Computed values

Task: estimate the MACE-MPA-0 (machine-learned potential) result for Fe₃Co₄PtPd₄ [No. 25] (under biaxial strain of -2.25% in the (010) plane, other dimensions fixed).
Answer: total energy per atom referenced to zero strain 18.26 meV/atom and mean in-plane normal stress in the tension-positive convention -10.19 GPa